{"formula": "Ni3Pt4Ga2", "sg": "C2/m, #12", "xc": "DFT (r2SCAN)", "elastic stiffness C44 [GPa]": 74.4, "elastic stiffness C55 [GPa]": 53.2, "elastic stiffness C66 [GPa]": 85.2, "elastic stiffness C15 [GPa]": 24.4, "elastic stiffness C25 [GPa]": -3.8, "elastic stiffness C35 [GPa]": -20.3}
{"formula": "K2U2MoO10", "sg": "P21/c, #14", "xc": "DFT (r2SCAN)", "calculated bandgap [eV]": 2.1}